DFT results

Interstitial N in MgO was studied in DD-RSH-CAM (remark: the guest may have taken a host atom's site), where its nearest-neighbour distance d$_{NN}$ of N (neighbour: Mg), charge -3 equals 1.97 Å.